RPBE run on CuSiAsTe(11-20) (R3m) finished: surface energy = 0.12 J/m2